r2SCAN+rVV10 predicts that orthorhombic Sr2CdSb2 [Cmc2_1] (temperature: 300) has a lattice thermal conductivity along the most conductive direction at 300 K (BTE, r2SCAN) of 1.77 W m⁻¹ K⁻¹, a directionally averaged lattice thermal conductivity κl at 300 K for a monoisotopic composition (Peierls–Boltzmann equation, r2SCAN) of 1.34 W m⁻¹ K⁻¹, a proportion of heat-carrying phonon scattering due to four-phonon interactions in an r2SCAN BTE calculation at 300 K of 8.9 %, a phonon mean free path at which the normalized cumulative κL reaches 0.5 (BTE with r2SCAN, T = 300 K) of 19.7 nm, a κ_lat along the a axis at 300 K from the phonon Boltzmann equation in r2SCAN of 1.77 W m⁻¹ K⁻¹ and a κ_lat,b (300 K, BTE, r2SCAN) of 1.06 W m⁻¹ K⁻¹.